{"compound": "LuAgMgTe3", "space_group": "R3m, #160", "method": "r²SCAN", "energy of formation [eV per atom]": -1.0}
{"compound": "NaCaCrO3", "space_group": "Fddd, #70", "method": "r2SCAN+U", "remark": "the magnetic order is undecided", "largest atomic moment [μB]": 2.51, "magnetisation [T]": 0.53}
{"compound": "LiEuAs", "space_group": "P63/mmc, #194", "method": "PBE", "net moment [μB per atom]": 2.3}
{"compound": "Ba4Nb2O9", "space_group": "Cm, #8", "method": "r²SCAN", "volume [Å³ per atom]": 17}
{"compound": "phosphorus pentachloride", "space_group": "I4/m, #87", "measured": "PCl5 (tetragonal, P4/n): density 2.1 g/cm³", "method": "r2SCAN+D4", "density [g/cm³]": 2.29, "energy above competing phases [meV/atom]": -76}
{"compound": "K2Mn3S4", "space_group": "Cm, #8", "method": "r²SCAN", "energy of formation [eV per atom]": -1.3}
{"compound": "MnVO3", "space_group": "P-1, #2", "method": "r2SCAN+U", "energy of formation [eV per atom]": -2.3}
{"compound": "Mn4P2Se", "space_group": "I-4m2, #119", "method": "r2SCAN+rVV10", "net moment [μB per atom]": 0.0}